| crystal | space group | method | net spin moment [Bohr magnetons per atom] |
|---|---|---|---|
| LaGaGe7 | Amm2 | DFT-r2SCAN | 0.00 |
| argyrodite Li6O(PO4)Br | - | DFT-r2SCAN | 0.00 |
| NaB2AsO6 | Fdd2 | DFT-r2SCAN | 0.00 |
| indium(III) selenide | Cm | DFT-r2SCAN | 0.00 |
| silicon monoselenide | Cmcm | r2SCAN+rVV10 | 0.00 |
| cadmium gallium telluride | P-42m | r2SCAN+rVV10 | 0.00 |
| Y3Ge3H2 | Cmcm | r2SCAN+rVV10 | 0.00 |
| Ca3SbH(BH4)2 | P21 | DFT-PBEsol | 0.00 |
| Zr5RuSb3 | P63/mcm | DFT-r2SCAN | 0.00 |
| ordered Rb0.5K0.5Se | P-62m | r2SCAN+rVV10 | 0.00 |
| SnTaO3F | Pc | r2SCAN+rVV10 | 0.00 |
| RbTl2BrCl2 | P4/mmm | r2SCAN+rVV10 | 0.00 |
| YNb3O6 | C2/m | DFT-r2SCAN | 0.00 |
| LiHg2InTe4 | I-42m | r2SCAN+rVV10 | 0.00 |
| Na2(OH)Br | P21/m | r2SCAN+rVV10 | 0.00 |
| PdBe3 | Pm-3m | DFT-r2SCAN | 0.00 |
| H3AsO3 | P-3 | r2SCAN+rVV10 | 0.00 |
| BaCu2As2 | I4/mmm | DFT-PBEsol | 0.00 |
| V4AlGeC2 | Pmma | DFT-r2SCAN | 0.00 |
| LaAu3In4 | P4/mmm | DFT-r2SCAN | 0.00 |
| HfO2 | P42/nmc | DFT-r2SCAN | 0.00 |
| Cs2NaAlP2 | Ibam | rev-vdW-DF2 | 0.00 |
| PbWO3(TeO3) | Cm | DFT-r2SCAN | 0.00 |
| Y3Al4SbSe12 | Pm | r2SCAN+rVV10 | 0.00 |